r2SCAN+rVV10 run on Sb5Se5S2 (space group #164) finished: formation energy = -0.21 eV per atom
r2SCAN+rVV10 run on Ga4SnSb2Te (space group #82), (110) slab finished: surface energy γ = 0.69 J/m²